Task: estimate the HSE06 on r2SCAN geometries result for a Ga atom (bonded to 4 O and 1 H; to 5 O without the defect; 1.90 Å from the defect) at an O vacancy holding two H (charge 0; as two H on metals; the missing O was bonded to 3 Ga; nearest metals Ga at 2.0 Å, Ga at 2.1 Å, Ga at 2.5 Å, Ga at 3.4 Å and In at 3.5 Å) in amorphous oxide of In and Ga in the atomic ratio 1:5 (remark: such values missed their lab check; a learned potential made the glass).
Answer: ⁷¹Ga quadrupole coupling C_Q (eQV_zz/h) -27.1 MHz

Task: estimate the r2SCAN+rVV10 result for a slab model of the orthorhombic Pca21 HfO2 (111) surface (free-standing, 5 cation layers) (top and bottom surfaces each with 3 adsorbed HCl per 45 Å² cell, polar direction c) (remark: not checked against measurements; sensitive to the arrangement of H).
Answer: difference in vacuum energy level, positively poled face minus negatively poled face -2.31 eV and shift in bulk-based ionization potential from the bare-slab value (averaged over both surfaces) 0.65 eV